Computed values

Compound & Symmetry & Functional & Result \\
\hline
antiperovskite Fe$_{3}$PtN & - & HSE06 & maximum local spin moment 2.989 μB \\
Sb6Te3Se & Pm & PET-MAD-S 1.6 (machine-learned potential) & Hill shear modulus 16.68 GPa; polycrystalline Young's modulus (Hill) 44.23 GPa; max. Γ phonon freq. (computed cell) 156.2 cm-1; Poisson's ratio (Voigt–Reuss–Hill average) 0.325; v$_{L}$ (polycrystal) 3.164 km/s; polycrystalline transverse sound velocity 1.610 km/s \\